Task: estimate the mBEEF result for neutral interstitial In in In6Ga2Se7S in No. 156 (48-atom supercell, elemental reference states) (remark: doubtful: it includes the strain energy of another functional's geometry).
Answer: defect formation energy 2.02 eV

Task: estimate the DFT-LDA result for a neutral vacancy on the Rh sublattice in ZrRhZnIn in No. 216 (32-atom supercell, elemental reference states).
Answer: defect formation energy 1.98 eV

Q: What does DFT (PBEsol) give for a neutral Fe antisite on the Mn site in MnFeGa2 in No. 123 (32-atom supercell, elemental reference states)?
A: The defect formation energy is 0.14 eV.

Task: estimate the SCAN+rVV10 result for a neutral vacancy on the Se sublattice (site 1 of 2) in a sheet of NbSe2I2 (30-atom supercell, elemental reference states) (remark: doubtful: it includes the strain energy of another functional's geometry).
Answer: defect formation energy 0.56 eV

Task: estimate the r2SCAN+D3(BJ)+SOC result for a neutral vacancy on the Ag sublattice in Ca4PdAu2Ag in No. 166 (32-atom supercell, elemental reference states) (remark: doubtful: it includes the strain energy of another functional's geometry).
Answer: defect formation energy 0.48 eV

Task: estimate the r2SCAN+D3(BJ)-ATM result for a neutral K vacancy in Cs2K2HgAs2 in R-3m (28-atom cell, from the pure elements).
Answer: defect formation energy 1.90 eV

Q: What does PBEsol+D3(BJ) give for neutral interstitial Ag in KAgF4 in No. 140 (24-atom supercell, elemental reference states) (remark: doubtful: it includes the strain energy of another functional's geometry)?
A: The defect formation energy is 0.53 eV.

Q: What does PET-OMat-S (machine-learned potential) give for neutral interstitial Ge in Ba2Pt6SnGe in No. 12 (30-atom supercell, elemental reference states)?
A: The defect formation energy is -0.09 eV.

Task: estimate the DFT (PBEsol) result for a neutral Ge vacancy (site 1 of 2) in GeSiC3 in Cm (50-atom cell, from the pure elements) (remark: doubtful: it relaxed to a cell whose proportions differ from the given one's by over 8%).
Answer: defect formation energy -0.63 eV

Q: What does PET-OMat-S+D3(BJ) (machine-learned potential) give for neutral interstitial Ag in RbAgI2 in No. 119 (36-atom supercell, elemental reference states)?
A: The defect formation energy is 1.20 eV.

Task: estimate the DFT-LDA result for a neutral Si antisite on the Nb site in NbNiSi2 in No. 129 (32-atom supercell, elemental reference states) (remark: doubtful: it includes the strain energy of another functional's geometry).
Answer: defect formation energy 3.97 eV

Task: estimate the r2SCAN+SOC result for a neutral Sn antisite on the Ir site (5-fold site) in CaIr2Sn2 in No. 129 (30-atom supercell, elemental reference states) (remark: doubtful: it includes the strain energy of another functional's geometry).
Answer: defect formation energy 1.39 eV